First-principles data

PBEsol predicts that Ra$_{2}$MgCaSe$_{4}$ (P2/m, #10) (on the lattice of Ba2MgCaSe4) has a lowest zone-centre optic mode frequency (negative when imaginary) of 42.90 cm-1, a mean electronic dielectric constant ε$_{∞}$ of 6.347 and an isotropically averaged refractive index n(λ → ∞) of 2.519. rigid-ion Morse (force field) predicts that GeSiO$_{4}$ (Cmmm, #65) (-0.8% biaxial strain in the (010) plane) has a strain energy per atom of 2.530 meV atom⁻¹ and an average in-plane stress (σ$_{xx}$ + σ$_{yy}$)/2 (tensile > 0) of -5.802 GPa. r2SCAN predicts that half-Heusler DyPtSb has a magnetic moment per atom of 1.6 μB/atom. HSEsol predicts that In$_{2}$PAs (P3m1, #156) (+2.4% biaxial strain in the (0001) plane) has a calculated bandgap energy of 0.6 eV. PBEsol predicts that YNiAuZn (R3m) (remark: without LO-TO splitting) has a top zone-centre optical mode of 221 cm-1. HSE06 predicts that ZnGa2S4 (C2/m) (on the lattice of NiGa2S4) has a calculated bandgap energy of 2.0 eV. LDA gives Al$_{4}$NP$_{3}$ (Amm2, #38) (remark: doubtful: it includes the strain energy of another functional's geometry) an enthalpy of formation of -0.7 eV atom⁻¹. EAM (force field) gives MoAu$_{6}$Al (P4/mmm, #123) (remark: not the ground state) a lowest zone-centre optic mode frequency (negative when imaginary) of 54.89 cm-1. r2SCAN gives Ga$_{3}$Al$_{2}$AsSb$_{4}$ (Imm2, #44) (+1.5% uniaxial strain along [010], other dimensions held) a strain energy per atom of 2.091 meV atom⁻¹ and a uniaxial stress (tension positive) of 1.584 GPa. LDA predicts that KLiMgS$_{2}$ (I-4m2, #119) has an effective mass of electrons of 0.29 m0. r2SCAN predicts that SrCaSn$_{2}$Te$_{3}$S (Pm, #6) (remark: doubtful) has a static relative permittivity of 26. PBEsol gives AlB$_{2}$N$_{3}$ (P3m1, #156) (+1% uniaxial strain along [11-20]) a strain energy per atom of 1.087 meV atom⁻¹ and a uniaxial stress (tension positive) of 4.777 GPa. AM05 predicts that B2 PdIn has an average volume per atom of 17 Å3/atom. r2SCAN+D3(BJ) predicts that TiSSe (R-3m, #166) has a lowest zone-centre optic mode frequency (negative when imaginary) of 27.41 cm-1. r2SCAN+SOC predicts that TiTaMo$_{2}$ (Pmmm, #47) has an enthalpy of formation of -0.1 eV atom⁻¹. r2SCAN gives CaCuO2 (P4/mmm) a calculated bandgap energy of 0.0 eV. In experiments on CaCuO2 (P4/mmm), the band gap is 1.5 eV.